Calculated properties

Within G0W0@ωB97X-D3(BJ)//ωB97X-D3(BJ), gaseous SH(NEt2) (name: (diethylamido)hydridosulfur) is found to have a binding energy of occupied level 1 (counted from the highest, with levels of like energy grouped) of 9.2 eV, a binding energy of occupied level 2 (counted from the highest, with levels of like energy grouped) of 9.3 eV, a binding energy of occupied level 3 (counted from the highest, with levels of like energy grouped) of 11.8 eV, a binding energy of occupied level 4 (counted from the highest, with levels of like energy grouped) of 12.4 eV, a binding energy of occupied level 5 (counted from the highest, with levels of like energy grouped) of 12.6 eV and a binding energy of occupied level 6 (counted from the highest, with levels of like energy grouped) of 13.3 eV.